First-principles data

Crystal  Symmetry  Theory  Remark  Formation energy [eV/atom]  experiment
Pd6GeSi2  P-62m, No. 189  DFT-PBE  doubtful: it includes the strain energy of another functional's geometry  -0.6  -
LaLuSc2O6  I-42m, No. 121  MACE-MPA-0 (machine-learned potential)  -  -3.6  -
TaNbO4  Pmmm  SevenNet-0 (machine-learned potential)  -  -2.5  -
Zr2SiGe  Pmmm, No. 47  MACE-MPA-0 (machine-learned potential)  -  -0.6  -
NbZrO4  Pc, No. 7  DFT-PBEsol  -  -3.0  -
BaSrRuPbO6  I-4, No. 82  MACE-MPA-0 (machine-learned potential)  -  -1.9  -
HfTiSiGe  Pm  TPSS  -  -0.5  -
IrPt2NiAl4  Pmm2  DFT-PBEsol  -  -0.9  -
LiGaBr4  Cmmm, No. 65  SevenNet-0+D3(BJ) (machine-learned potential)  -  -1.2  -
Re2ZnAl  P4/mmm, No. 123  DFT-PBE  doubtful: it includes the strain energy of another functional's geometry  0.3  -
GaAlO3  R-3, No. 148  DFT-PBE  doubtful: it includes the strain energy of another functional's geometry  -2.4  -
rutile VO2  P4_2/mnm, No. 136  DFT-PBEsol  -  -2.5  formation enthalpy -713 kJ/mol (tetragonal)